Simulation summary

| crystal | space group | theory | result |
|---|---|---|---|
| CaCu | R-3m | r²SCAN+rVV10 | absorption cross section per unit volume of a small sphere in water from 400 to 700 nm 47 μm²/μm³; absorption cross section per unit volume of a small sphere in water from 700 to 1350 nm 5.6 μm²/μm³ |
| AlHfMn4 | F-43m | DFT-r2SCAN | N(E_F) 0.60 per eV per atom |